Calculated properties

| crystal | space group | method | result |
|---|---|---|---|
| ReSTe | Pm | DFT-PBE | electronic density of states near the Fermi level (within about 0.4 eV) 0.338 states/eV per atom |
| Ni4B3 | C2/c | vdW-DF-C09 | calculated band gap 0.00 eV |